First-principles data

When TaVRh2 (space group P4/mmm) is calculated with r2SCAN, the average Bader charge of Ta is 1.04 e, the average Bader charge of V is 1.12 e and the average Bader charge of Rh is -1.08 e.
We ran r2SCAN+U on RaMn2Cm2O7 (space group I4/mmm) and found that its Mn-projected spin moment magnitude from a calculation with spin-orbit coupling is 3.50 μ_B and its Cm-site μ_spin magnitude (incl. SO coupling) is 6.10 μ_B.